Calculated properties

| formula | symmetry | method | calculated band gap with spin-orbit coupling [eV] |
|---|---|---|---|
| Rh₂CrSn | I4/mmm, tetragonal | DFT (r2SCAN) | 0.00 |